DFT results

Compound & Space group & System & Method & Result \\
\hline
In₂BiSbO₈ & Immm, #71 & - & r²SCAN & enthalpy of formation -1.50 eV/atom \\
KSeO₂H & P2₁/m, #11 & in the KSeO₂F lattice & HSE06 & softest optical mode frequency at q = 0 (negative if unstable) 48.31 cm-1 \\